Simulation summary

Task: estimate the r2SCAN+rVV10 result for the (110) ordered FrBr<sub>0.4</sub>I<sub>0.6</sub> surface [C2/m] (20.3 Å film).
Answer: electron affinity 1.63 eV

Task: estimate the HISS result for the (100) Rb<sub>2</sub>PtAs<sub>2</sub> surface [Cmcm] (6.6 Å film).
Answer: electron affinity 0.98 eV